Computed values

formula	space group	system	method	remark	result
HfAgZn	-	(11-20)-oriented film, roughly 9 angstroms thick	HSE06	-	density of states within about 0.2 eV of the Fermi level 0.744 states/eV per atom
(100)-oriented Ba3In2Ge2 surface	Immm, no. 71	4.5 Å thick film	r2SCAN	-	surface energy 0.6 J/m2
(11-20)-oriented HfTiNi2 surface	R-3m, no. 166	4.1 Å thick film	PBEsol	-	work function 3.8 eV
(10-10)-oriented Sc2Pd4ZnIn surface	R-3m, no. 166	6.5 Å thick film	r2SCAN	-	surface energy 1.5 J/m2
double perovskite Ba2ScSbO6	-	germanium atom occupying an antimony lattice site, 1-in-4 replacement	optB86b-vdW	doubtful: it includes the strain energy of another functional's geometry	substitution energy 1.6 eV
Mn10B4GaGe	I422, no. 97	-	r2SCAN	-	density 7.071 g/cm³; mean distance to the nearest neighbour 2.152 Å; lattice constant a 5.643 Å; lattice constant c 10.84 Å; mean distance from Ga to its 10 nearest neighbours 2.512 Å; mean distance from Ge to its 10 nearest neighbours 2.507 Å
PdZrSb2	P4/nmm	(100) surface, 8.5 Å film	PET-OMAD-S (machine-learned potential)	-	surface energy 1.0 J/m2
(001)-oriented IrBiO4 surface	P21/c, no. 14	3.7 Å thick film	r2SCAN+D3(BJ)	-	surface energy 0.8 J/m2